Calculated properties

Crystal, Space group, Case, Functional, E_f [eV per atom]
AlGe₃MoN₅, "P1, triclinic", -, DFT (r2SCAN), -0.50
Ca₃Si₂As₂S₁₀, "P2₁2₁2₁, orthorhombic", no spin, DFT (r2SCAN), -1.17
Fe₃ScO₆, "Pna2₁, orthorhombic", -, r²SCAN+U, -2.21
Mn3CoIr4, P-3m1, -, DFT (r2SCAN), -0.23